WOCl4 on unpassivated NiAl(110) (molecularly adsorbed at 1.08 per nm²) was studied in vdW-DF2 (remark: the same calculation in r2SCAN+rVV10 missed its lab check; partly dissociated, with a bond stretched by over 18%), where its adsorption energy (negative if bound) equals -1.56 eV.
Within CCSD(T)-corrected RPA+rSE//r2SCAN+rVV10, AlMe3 adsorbed on α-cristobalite SiO2(101) with 4.9 NH2 per nm² (molecularly adsorbed at 0.61 per nm²) (remark: not checked against measurements; counts from the monomer, though the vapour can be largely dimers; the surface is metastable, as it has a lower form) is found to have an adsorption energy (negative if bound) of -1.45 eV.
phenol adsorbed on fluorinated α-Al2O3(0001), with 15.3 bridging F per nm² (coverage 0.73 per nm², intact) was studied in RPBE-D3//r2SCAN+rVV10 (remark: not checked against measurements), where its adsorption energy (negative if bound) equals -0.41 eV.
Within RPBE//rev-vdW-DF2, Rh(CH2CHCH2)3 on the (111) surface of rhodium precovered with 5.1 hydrogen atoms per nm² (1.57 nm² surface supercell) (remark: the same calculation in rev-vdW-DF2 missed its lab check on clean surfaces) is found to have an adsorption energy E_ads (negative = bound) of 0.22 eV.